Computed values

At the DFT (r2SCAN) level, tetragonal Ta3Rh [P4/mmm, tetragonal] shows a colour CIELAB (L*) of 82, a colour CIELAB (a*) of -1, a colour CIELAB (b*) of 7 and a colour CIELAB (C*) of 7.
According to DFT (r2SCAN), cubic Co21Ge2B6 [Fm-3m, cubic] has a volume of 9.7 Å³/atom.
According to DFT (r2SCAN), Ti4SnSiC2 [P-6m2] has an electrons per atom (filled shells, Ti 3d) of 2.9, a band centre from the Fermi level (filled shells, Ti 3d) of -2.64 eV, an electrons per atom (filled shells, Sn 5s) of 1.4, a band centre from the Fermi level (filled shells, Sn 5s) of -7.90 eV, an electrons per atom (filled shells, Sn 5p) of 2.9 and an electrons per atom (filled shells, Si 3p) of 2.9.
At the DFT (r2SCAN) level, tetragonal Sr2Cu4GeSi3 [P-4m2, tetragonal] shows a volume of 17.5 Å³/atom.
At the hybrid DFT (HSE06) level, monoclinic Li2Sc2PaSe6 [C2/m, monoclinic] shows a theoretical least direct gap of 1.66 eV.
At the DFT (r2SCAN) level, Cu10Zn4FeGe5S20 [C2] shows an electron mass (along a) of 5.3 m_e and an electron mass (along b) of 17 m_e.
At the DFT (r2SCAN) level, tetragonal Y5AlS4 [I4/m, tetragonal] shows a permittivity at 633 nm (ε1) of -1.2 and a permittivity at 633 nm (ε2) of 9.6.
According to r2SCAN shifted to the HSE06 gap, monoclinic Na3P3O6N3H3·H2O [C2, monoclinic] has a refractive index at long wavelengths of 1.58, an electronic permittivity of 2.49, a refractive index at 589 nm of 1.59, a birefringence at long wavelengths of 0.023, a birefringence at 589 nm of 0.023 and a Abbe number of 72.
According to r2SCAN+rVV10, monoclinic C8H6N6NiZn [C2/c, monoclinic] has a field gradient Vzz (Zn) of -4.57 ×10²¹ V/m², a field gradient's asymmetry (Zn) of 0.27, a quadrupole coupling size (Zn) of 13.5 MHz, a highest NQR line (Zn) of 3.99 MHz, a field gradient Vzz (Ni) of -7.77 ×10²¹ V/m² and a field gradient's asymmetry (Ni) of 0.06.
According to DFT (r2SCAN), monoclinic Au3SnP7 [P21/m, monoclinic] has a bulk modulus of 94 GPa.
At the r2SCAN+rVV10 level, monoclinic C16H12N2O5Zn [P21, monoclinic] shows a field gradient Vzz (Zn) of 1.86 ×10²¹ V/m², a field gradient's asymmetry (Zn) of 1, a quadrupole coupling size (Zn) of 5.49 MHz and a highest NQR line (Zn) of 1.45 MHz.
At the DFT (r2SCAN) level, monoclinic Y2MnScS6 [P21/c, monoclinic] shows a shear modulus of 36.9 GPa, a Young's modulus of 96.0 GPa, a Poisson ratio of 0.30, a density of 3.84 g/cm³, a hydrostatic bulk modulus of 79.1 GPa and a universal anisotropy index of 0.57.